Computed values

| crystal | system | theory | remark | segregation energy from the film's middle (negative if favorable) [eV per Dy] |
|---|---|---|---|---|
| free-standing (001) slab of polar orthorhombic (Pca21) HfO2 with 6 cation layers | polar axis c, 1×2 cell, with 2 × (OH⁻ added on the positive face and H⁺ added on the negative face), doped with 2 Dy for Hf and 1 O vacancy per 52 Å² cell, dopants in the outermost cation layer at the polarization's positive face | r2SCAN+rVV10 | this method missed its lab check; includes a lasting rearrangement of the host; the doped film is only metastable with the dopants in the middle | -0.189 |